At the rev-vdW-DF2 level, Zr(CH3NCH2)(N(CH3)2) adsorbed on Si-terminated ZrSi2(021) (axes c < a < b) shows a shortest bond from adsorbate Zr to surface Si of 2.70 Å, a shortest bond from adsorbate Zr to surface Zr of 3.13 Å, a shortest bond from adsorbate C to surface Zr of 2.51 Å, a shortest bond from adsorbate H to surface Zr of 2.34 Å, a shortest bond from adsorbate N to surface Si of 1.85 Å and a longest Zr-C bond length within the adsorbate of 2.73 Å.